| Formula | Case | Theory | Remark | Result |
|---|---|---|---|---|
| amorphous In-Zn oxide (In:Zn = 5:1) | In atom (bonded to 5 O at 2.11 to 2.28 Å), defect-free, quenched sample 3 | HSE06 on r2SCAN geometries | such values missed their lab check, which had only other elements; a learned potential made the glass | ¹¹⁵In quadrupolar coupling constant C_Q 323 MHz |
| amorphous In-Ga-O with In:Ga = 2:1 | In atom (bonded to 6 O; to 5 O without the defect; 2.61 Å from the defect) at interstitial H (charge -1; as a hydroxyl; nearest metals In at 2.4 Å, In at 2.5 Å, In at 2.5 Å, In at 2.6 Å and Ga at 3.0 Å) | r²SCAN | such values missed their lab check, which had only other elements; a learned potential made the glass; metals trap two of the electrons, and in HSE06 such forms are almost never as stable as charge +1; includes a lasting rearrangement of the glass | ¹¹⁵In quadrupolar coupling constant C_Q -216 MHz; EFG tensor asymmetry 0.36 |
| amorphous In-Zn-O with In:Zn = 2:1 | In atom (bonded to 5 O at 2.09 to 2.15 Å), defect-free, quenched sample 6 | HSE06 on r2SCAN geometries | such values missed their lab check, which had only other elements; a learned potential made the glass | ¹¹⁵In quadrupolar coupling constant C_Q 140 MHz |
| amorphous indium gallium zinc oxide with an atomic ratio of In:Ga:Zn = 3:2:1 | In atom (bonded to 5 O at 2.07 to 2.23 Å), defect-free, quenched sample 3 | HSE06 on r2SCAN geometries | such values missed their lab check, which had only other elements; a learned potential made the glass | ¹¹⁵In quadrupolar coupling constant C_Q 278 MHz |